DFT results

DFT (r2SCAN) run on α-magnesium pyrovanadate (P21/c), (001) facet, outermost layer O (out of MgVO), subsurface half a plane of O, MgV (out of MgVO) and O, from the bulk band edges finished: ionization energy = 8.53 eV